{"compound": "GaAl3P3As", "space_group": "Pm", "method": "DFT (r2SCAN)", "volume [Å³/atom]": 21.0}
{"compound": "Ag₆AlBa₂Ga₃", "space_group": "P-6m2, #187", "method": "DFT (PBEsol)", "volume [Å³/atom]": 21.2}